Within LAK on r2SCAN geometries, an O atom (bonded to 1 In and 2 Ga at 1.89 to 2.13 Å) in non-crystalline InGaZnO4 (sample 6, generated by quenching, no defect introduced) (remark: such values missed their lab check; a learned potential made the glass) is found to have a ¹⁷O C_Q of -3.89 MHz.
An O atom (bonded to 3 In and 1 Zn; 3.02 Å from the defect) at an O vacancy holding two H (charge +2; as one H on metal and a hydroxyl; the missing O was bonded to 2 In and 1 Ga; nearest metals Ga at 1.7 Å, In at 2.1 Å, Zn at 3.2 Å, In at 3.3 Å and Zn at 3.4 Å) in amorphous phase of In-Ga-Zn-O with 5:1:6 cation stoichiometry was studied in DFT (r2SCAN) (remark: such values missed their lab check; a learned potential made the glass; the sign means little, as η is near 1), where its ¹⁷O C_Q equals 2.63 MHz and its quadrupolar asymmetry equals 0.99.
Within HSE06 on r2SCAN geometries, an O atom (bonded to 3 Ga; 3.52 Å from the defect) at interstitial H (charge -1; as H on metal; nearest metals Ga at 1.5 Å, Ga at 2.7 Å, Ga at 2.9 Å, Ga at 3.1 Å and Ga at 3.4 Å) in non-crystalline Ga2O3 (remark: such values missed their lab check; a learned potential made the glass; usually not the lowest form at this charge) is found to have a ¹⁷O C_Q of 5.22 MHz.
Within HSE06 on r2SCAN geometries, an O atom (bonded to 3 In and 1 Zn; 3.88 Å from the defect) at interstitial H (charge +1; as a hydroxyl; nearest metals Ga at 2.4 Å, Zn at 2.6 Å, In at 2.6 Å, Ga at 3.1 Å and Ga at 3.5 Å) in amorphous phase of In-Ga-Zn-O with 1:1:4 cation stoichiometry (remark: such values missed their lab check; a learned potential made the glass) is found to have a ¹⁷O C_Q of 2.81 MHz.